Calculated properties

| Formula | Space group | Case | experiment | Functional | ΔH_f [eV atom⁻¹] |
|---|---|---|---|---|---|
| intermetallic NaAcPd₄ | F4̄3m | - | - | r²SCAN | -0.62 |
| thallium indium chloride TlInCl₂ | Pmmn | - | - | r2SCAN+rVV10 | -1.08 |
| intermetallic RaAg₂ | I4₁/amd | - | - | r²SCAN | -0.22 |
| γ-MgH2 | Pbcn | - | MgH2 (P42/mnm): formation enthalpy -75.3 kJ/mol (298.15 K) | r²SCAN | -0.26 |
| magnesium silver aluminum silicide Mg₃AgAl₃Si₂ | P6̄2m | - | - | r²SCAN | -0.10 |
| potassium lithium bromide KLi₂Br₃ | Cmc2₁ | - | - | r²SCAN | -1.80 |
| cobalt iridium hydride CoIrH₆ | R3̄ | without spin polarization | - | r²SCAN | 0.20 |
| Rb₂SnCl₆ (rubidium hexachlorostannate) | Fm3̄m | - | formation enthalpy -1529 kJ/mol, or -1.761 eV/atom (single crystal, 298 K) | r2SCAN+rVV10 | -1.83 |
| intermetallic TiPtZn₂ | F4̄3m | - | - | r2SCAN+rVV10 | -0.60 |
| titanium ruthenium hydride TiRuH | P4/mmm | - | - | r²SCAN | -0.44 |
| Cs₂AgAsBr₆ | Fm3̄m | - | - | r2SCAN+rVV10 | -1.16 |
| intermetallic Ho₂RhCu₂ | P4/mbm | - | - | r²SCAN | -0.37 |
| CaCO3 | P-1 | - | CaCO3 (calcite, R-3c): formation enthalpy -1206.9 kJ/mol, or -2.5017 eV/atom | r²SCAN | -2.43 |
| potassium fluoride KF₃ | P4/mbm | - | - | r2SCAN+rVV10 | -1.59 |
| CaTeO₃ (calcium tellurite) | Pnma | - | CaTeO3 (phase not stated): formation enthalpy -1123 kJ/mol, or -2.328 eV/atom | HSE06 | -1.95 |
| rock-salt lead telluride | - | - | formation enthalpy -68.6 kJ/mol (cubic, 298 K) | PBEsol | -0.37 |
| LaBiO4 | C2/c | - | - | r²SCAN | -2.13 |
| defect chalcopyrite mercury thiogallate | I4̄ | - | - | r2SCAN+rVV10 | -0.68 |
| MoTcB₂C | P6₃mc | - | - | r²SCAN | -0.26 |
| titanium beryllium boride TiBeB | P6₃/mmc | - | - | r²SCAN | -0.58 |
| beryllium tin fluoride BeSnF₄ | P2₁ | - | - | r²SCAN | -2.95 |
| intermetallic Li₂LaSn | Fm3̄m | - | - | r²SCAN | -0.55 |
| Pt₂TeCl₂ | Ibam | - | - | r2SCAN+rVV10 | -0.50 |
| sodium cadmium phosphide NaCdP | Pnma | - | - | r²SCAN | -0.46 |
| orthorhombic perovskite cesium strontium chloride | - | - | - | r2SCAN+rVV10 | -2.69 |
| intermetallic LiCu | P4/mmm | - | - | r²SCAN | 0.04 |
| Th2GeN2Te2 | R-3m | - | - | r2SCAN+rVV10 | -1.43 |
| ruthenium zinc silicide Ru₂ZnSi | Fm3̄m | - | - | r²SCAN | -0.36 |
| Sr(SH)₂ | R3̄m | - | - | r²SCAN | -0.96 |
| thorium ruthenium carbide ThRu₃C | Pm3̄m | - | - | r²SCAN | -0.30 |
| scandium iridium phosphide Sc₂Ir₅P₂ | P4/mmm | - | - | r²SCAN | -0.97 |
| strontium mercury telluride Sr₃Hg₂Te₂ | R3̄m | - | - | r²SCAN | -1.33 |